DFT results

Crystal & Space group & Theory & Electron-phonon resistivity at 300 K [micro-ohm cm] \\
\hline
tetragonal ZrCuGeAs & P4/nmm, tetragonal & PBEsol & 17.4 \\